Simulation summary

HSE predicts that interstitial H (Hᵢ) in cubic GaAs (charge state -1) (remark: from a small supercell, whose images affect the defect strongly) has a d(H–As) for the 4th–6th nearest As atoms of 2.90 angstrom and a H–As stretching force constant for the 4th to 6th nearest As atoms of 1.3 eV/Å².